Simulation summary

Boltzmann equation in r2SCAN run on pyrochlore Y2Ti2O7 [Fd-3m] finished: mean ratio of phonon line width to phonon frequency at 300 K (DFT-BTE, r2SCAN) = 17.77 %
Boltzmann equation in r2SCAN run on rubidium bromate (RbBrO3) [R3m] finished: mean ratio of phonon line width to phonon frequency at 300 K (DFT-BTE, r2SCAN) = 9.70 %
Boltzmann equation in r2SCAN run on ordered InSb0.125As0.875 [F-43m] finished: mean ratio of phonon line width to phonon frequency at 300 K (DFT-BTE, r2SCAN) = 1.10 %
Boltzmann equation in r2SCAN run on Cs3BP2 [C2/c] finished: mean ratio of phonon line width to phonon frequency at 300 K (DFT-BTE, r2SCAN) = 8.75 %
Boltzmann equation in r2SCAN run on FeCrTeO6 [P-42_1m], temperature: 300 finished: mean ratio of phonon line width to phonon frequency at 300 K (DFT-BTE, r2SCAN) = 1.00 %, coherence fraction κC/(κP + κC) at 300 K from r2SCAN BTE calculations = 1.92 %
Boltzmann equation in r2SCAN run on BaAg2SiS4 [I222] finished: mean ratio of phonon line width to phonon frequency at 300 K (DFT-BTE, r2SCAN) = 11.01 %
Boltzmann equation in r2SCAN+rVV10 run on Sc4C3 [I-43d] finished: mean ratio of phonon line width to phonon frequency at 300 K (DFT-BTE, r2SCAN) = 0.97 %
Boltzmann equation in r2SCAN run on EuBr2 [Fm-3m] finished: mean ratio of phonon line width to phonon frequency at 300 K (DFT-BTE, r2SCAN) = 8.77 %
Boltzmann equation in r2SCAN+rVV10 run on GdAuTe2 [P-42_1m] finished: mean ratio of phonon line width to phonon frequency at 300 K (DFT-BTE, r2SCAN) = 17.38 %
Boltzmann equation in r2SCAN run on Ag2SnCl6 [Pnnm], temperature: 300 finished: mean ratio of phonon line width to phonon frequency at 300 K (DFT-BTE, r2SCAN) = 18.10 %
Boltzmann equation in r2SCAN+rVV10 run on ordered Mg0.6Hg0.4Se [I-4m2] finished: mean ratio of phonon line width to phonon frequency at 300 K (DFT-BTE, r2SCAN) = 8.95 %
Boltzmann equation in r2SCAN+rVV10 run on Bi3SiS6 [Cmc2_1] finished: mean ratio of phonon line width to phonon frequency at 300 K (DFT-BTE, r2SCAN) = 9.67 %
Boltzmann equation in r2SCAN+rVV10 run on MnGe2Se4 [R-3m] finished: mean ratio of phonon line width to phonon frequency at 300 K (DFT-BTE, r2SCAN) = 1.37 %
Boltzmann equation in r2SCAN run on La2WN3 [C2/c], temperature: 300 finished: mean ratio of phonon line width to phonon frequency at 300 K (DFT-BTE, r2SCAN) = 1.25 %, coherence fraction κC/(κP + κC) at 300 K from r2SCAN BTE calculations = 3.59 %
Boltzmann equation in r2SCAN+rVV10 run on ZrMoN2 [P6_3/mmc], temperature: 300, grain: 20 finished: mean ratio of phonon line width to phonon frequency at 300 K (DFT-BTE, r2SCAN) = 0.62 %, coherence fraction κC/(κP + κC) at 300 K from r2SCAN BTE calculations = 0.52 %
Boltzmann equation in r2SCAN run on K4ZnF6 [R-3c] finished: mean ratio of phonon line width to phonon frequency at 300 K (DFT-BTE, r2SCAN) = 6.12 %
Boltzmann equation in r2SCAN+rVV10 run on SbAs3Se6 [P2_1/m] finished: mean ratio of phonon line width to phonon frequency at 300 K (DFT-BTE, r2SCAN) = 11.23 %
Boltzmann equation in r2SCAN run on NaLiMgCl4 [Imma] finished: mean ratio of phonon line width to phonon frequency at 300 K (DFT-BTE, r2SCAN) = 19.45 %
Boltzmann equation in r2SCAN run on NiAsO3 [P-31m], temperature: 300 finished: mean ratio of phonon line width to phonon frequency at 300 K (DFT-BTE, r2SCAN) = 1.37 %, coherence fraction κC/(κP + κC) at 300 K from r2SCAN BTE calculations = 1.30 %
Boltzmann equation in r2SCAN+rVV10 run on Pb2GeTeSe2 [P3m1] finished: mean ratio of phonon line width to phonon frequency at 300 K (DFT-BTE, r2SCAN) = 10.39 %
Boltzmann equation in r2SCAN run on Zn2AlO2N [Cmc21], temperature: 300 finished: mean ratio of phonon line width to phonon frequency at 300 K (DFT-BTE, r2SCAN) = 0.85 %, coherence fraction κC/(κP + κC) at 300 K from r2SCAN BTE calculations = 0.95 %
Boltzmann equation in r2SCAN+rVV10 run on Li2MgH4 [Cmmm], temperature: 300 finished: mean ratio of phonon line width to phonon frequency at 300 K (DFT-BTE, r2SCAN) = 8.67 %
Boltzmann equation in r2SCAN run on CaPb2UO6 [P21/c] finished: mean ratio of phonon line width to phonon frequency at 300 K (DFT-BTE, r2SCAN) = 15.75 %
Boltzmann equation in r2SCAN run on Sc3AsTe3 [I4_132], temperature: 300 finished: mean ratio of phonon line width to phonon frequency at 300 K (DFT-BTE, r2SCAN) = 1.27 %, coherence fraction κC/(κP + κC) at 300 K from r2SCAN BTE calculations = 6.32 %